r2SCAN+rVV10 gives a Pt2Ge(11-21) (P-62m)/Bi2Te2Se(0001) (R-3m) junction (remark: this method failed a lab check: work of separation) a work per unit area to separate the interface into two free surfaces of 0.81 J/m2.
r2SCAN with HSE06 band edges predicts that a MgTa/HfSiO4 stack (remark: a learned potential made the glass; doubtful) has a p-type barrier height of 5.031 eV.
r2SCAN+rVV10 with HSE06 band edges gives a Gd3GaO6(110) (Cmc21)/GdAlO3(001) (Pnma) heterostructure (remark: 4f levels left out) a valence band offset (film relative to the substrate) of 0.00 eV and a conduction band offset (film relative to the substrate) of -1.51 eV.
r2SCAN+rVV10 gives a FeCo(110) (Pm-3m)/LaInO3(100) (Pnma) junction (remark: this method failed a lab check: work of separation) a work per unit area to separate the interface into two free surfaces of 2.19 J/m2.